{"compound": "ZB GaAs", "system": "Ga monovacancy, charge -2, spin 1/2, about C3v symmetry, nucleus: Ga with 4 As at 2.43 to 2.48 Å, 4.61 Å from the atom with the most spin, mean of 6 alike", "method": "DD-PBE0 on HSE06 geometries", "remark": "sensitive to the k-mesh", "N↑ − N↓ in the atom's Voronoi cell [electrons]": 0.000}
{"compound": "alpha-quartz SiO2", "space_group": "P3221", "system": "pair made of Zr incorporated on the Si sublattice and a Si monovacancy, charge -1, spin 1/2, about C1 symmetry, nucleus: Si with 4 O at 1.61 Å, 3.26 Å from the atom with the most spin", "method": "r2SCAN on HSE06 geometries", "N↑ − N↓ in the atom's Voronoi cell [electrons]": 0.000}
{"compound": "c-Si", "system": "substitutional Pt, charge +1, spin 1/2, about C3v symmetry, nucleus: Si with 4 Si at 2.35 to 2.37 Å, 6.04 Å from the atom with the most spin, mean of 3 alike", "method": "PBEsol on HSE06 geometries", "N↑ − N↓ in the atom's Voronoi cell [electrons]": 0.036}
{"compound": "baddeleyite-type HfO2", "system": "pair made of an interstitial N atom and an interstitial N atom, charge -1, spin 1/2, about Ci symmetry, nucleus: Hf with 7 O at 2.09 to 2.35 Å and 2 N at 2.12 to 2.82 Å, 2.12 Å from the atom with the most spin, mean of 2 alike", "method": "HSE", "N↑ − N↓ in the atom's Voronoi cell [electrons]": 0.070, "integrated s spin density inside the atomic PAW sphere [electrons]": 0.003, "PAW-sphere p spin population of the atom [electrons]": 0.006, "d-orbital spin population in the atom's PAW sphere [electrons]": 0.070}
{"compound": "tetragonal rutile SnO2", "system": "pair made of N incorporated on the O sublattice and an interstitial H atom, charge +1, spin 1/2, about Cs symmetry, nucleus: Sn with 5 O at 2.02 to 2.24 Å and 1 N at 2.10 Å, 2.1 Å from the atom with the most spin, mean of 2 alike", "method": "r2SCAN on HSE06 geometries", "remark": "a lower, rearranged state exists", "N↑ − N↓ in the atom's Voronoi cell [electrons]": -0.007}
{"compound": "zircon-type HfSiO4", "system": "pair made of N incorporated on the O sublattice and an interstitial H atom, charge -1, spin 1/2, about C1 symmetry, nucleus: Hf with 8 O at 2.18 to 2.31 Å, with the most spin", "method": "DD-PBE0 on HSE06 geometries", "remark": "this charge is never the stable one", "N↑ − N↓ in the atom's Voronoi cell [electrons]": 0.655}
{"compound": "Si2N2O", "space_group": "Cmc21", "system": "Zn on Si's site, charge 0, spin 1, about C1 symmetry, nucleus: Si with 1 O at 1.62 Å and 3 N at 1.71 to 1.74 Å, 1.74 Å from the atom with the most spin, mean of 2 alike", "method": "PBEsol on HSE06 geometries", "N↑ − N↓ in the atom's Voronoi cell [electrons]": 0.003}
{"compound": "hexagonal La2O3", "space_group": "P-3m1", "system": "Al on La's site, charge -1, spin 1/2, about Cs symmetry, nucleus: La with 7 O at 2.34 to 2.88 Å, 3.74 Å from the atom with the most spin", "method": "r2SCAN on HSE06 geometries", "remark": "the cell is far too small for this state", "N↑ − N↓ in the atom's Voronoi cell [electrons]": 0.104}
{"compound": "4H-SiC", "space_group": "P63mc", "system": "pair made of F incorporated on the C sublattice and an interstitial O atom, 4H polytype, charge 0, spin 1/2, on the quasi-cubic site of C, about Cs symmetry, nucleus: Si with 4 C at 1.89 to 1.91 Å, 3.15 Å from the atom with the most spin", "method": "r2SCAN on HSE06 geometries", "remark": "probably depends on the cell's size", "N↑ − N↓ in the atom's Voronoi cell [electrons]": 0.017}
{"compound": "wurtzite GaN", "space_group": "P63mc", "system": "interstitial Ti, charge +2, spin 1, about C3v symmetry, nucleus: Ti with 6 N at 2.12 to 2.34 Å and 6 Ga at 2.34 to 2.65 Å, part of the defect and with the most spin", "method": "r2SCAN on HSE06 geometries", "N↑ − N↓ in the atom's Voronoi cell [electrons]": 1.395}
{"compound": "β-Si3N4", "system": "Zr incorporated on the Si sublattice, charge -1, spin 1/2, about Cs symmetry, nucleus: Si with 4 N at 1.73 to 1.74 Å, 4.59 Å from the atom with the most spin", "method": "PBEsol on HSE06 geometries", "N↑ − N↓ in the atom's Voronoi cell [electrons]": 0.017}
{"compound": "bixbyite In2O3", "system": "Mg incorporated on the In sublattice, charge 0, spin 1/2, on the In site with 6 O at a mean 2.19 Å, about C2 symmetry, nucleus: Mg with 6 O at 2.09 to 2.17 Å, part of the defect, 2.09 Å from the atom with the most spin", "method": "DD-PBE0 on HSE06 geometries", "remark": "a lower, rearranged state exists", "N↑ − N↓ in the atom's Voronoi cell [electrons]": -0.008}
{"compound": "monoclinic ZrO2", "system": "Ti incorporated on the Zr sublattice, charge -2, spin 1, about C1 symmetry, nucleus: Zr with 7 O at 1.98 to 2.32 Å, 3.93 Å from the atom with the most spin", "method": "DD-PBE0 on HSE06 geometries", "N↑ − N↓ in the atom's Voronoi cell [electrons]": 0.020}
{"compound": "InGaZnO4", "space_group": "P2/m", "system": "Si on Ga's site next to a vacancy of In, Ga and Zn ordered in rows, charge -1, spin 1/2, on the In site with 6 O at a mean 2.19 Å, about C1 symmetry, nucleus: Si with 4 O at 1.62 to 1.68 Å, part of the defect, 3.82 Å from the atom with the most spin", "method": "PBEsol on HSE06 geometries", "N↑ − N↓ in the atom's Voronoi cell [electrons]": 0.000}
{"compound": "cubic diamond (C)", "system": "substitutional Mg, charge -1, spin 1/2, about C3v symmetry, nucleus: C with 4 C at 1.52 to 1.55 Å, 2.29 Å from the atom with the most spin, mean of 3 alike", "method": "r2SCAN on HSE06 geometries", "N↑ − N↓ in the atom's Voronoi cell [electrons]": 0.042}
{"compound": "cubic InP", "space_group": "F-43m", "system": "interstitial In, charge +2, spin 1/2, about Td symmetry, nucleus: P with 4 In at 2.54 to 2.57 Å, 6.46 Å from the atom with the most spin, mean of 12 alike", "method": "DD-PBE0 on HSE06 geometries", "N↑ − N↓ in the atom's Voronoi cell [electrons]": 0.013}